Computed values

cubic InAl3As4 [P-43m], substitutional N on the As site, ordered phase of the alloy / DD-RSH-CAM (remark: this charge state isn't settled) / closest nitrogen–aluminum distance, charge state 0: 1.98 angstrom / off-center distance of the N dopant, charge state 0: 0.06 angstrom / closest nitrogen–aluminum distance, charge state -1: 1.95 angstrom / off-center distance of the N dopant, charge state -1: 0.19 angstrom / closest nitrogen–aluminum distance, charge state -2: 1.85 angstrom / off-center distance of the N dopant, charge state -2: 0.57 angstrom